{"formula": "nickel impurity at the CSL Σ3 (111)[1-10] symmetric tilt boundary in face-centred cubic aluminum", "case": "substituting for Al 2.3 Å from the boundary plane, one solute atom per 0.83 nm²", "xc": "r²SCAN", "remark": "this method missed its lab check; may depend on the cell's size", "energy change on moving the solute from a substitutional site in bulk Al to the segregation site [eV]": 0.08}